{"formula": "ZrPtSi2", "sg": "Cmcm", "case": "(001) surface, 9.8 Å film", "xc": "PBEsol", "N(E) within ~0.2 eV of EF [states/eV per atom]": 0.438}
{"formula": "ZrSeHI", "sg": "R3m, no. 160", "xc": "PET-MAD-S 1.6+D3(BJ) (machine-learned potential)", "volume per atom [Å³ per atom]": 20.9}
{"formula": "SiO2", "sg": "Cc", "case": "Br substituting for O (site 2 of 4), 1 in 24", "xc": "PBEsol+D3(BJ)", "total spin moment ms of the cell [μ_B]": 1, "largest local spin magnetic moment μ_spin [μ_B]": 0.492}
{"formula": "Nb2PtNi", "sg": "P4/mmm, no. 123", "case": "Zn substituting for Ni (Zn_Ni), sublattice concentration 1/8", "xc": "r2SCAN", "a-axis lattice constant [angstrom]": 3.893, "c lattice constant [angstrom]": 4.028, "⟨d⟩ from the doped site to its 12 NNs [angstrom]": 2.814, "per-atom volume change ΔV/V0 [%]": 0.686}